1. Ti6GeSb (space group C2/m), 2 + 2 superlattice: r2SCAN average distance between Sb and its 12 nearest neighbours 2.902 Å, average distance between Ge and its 12 nearest neighbours 2.856 Å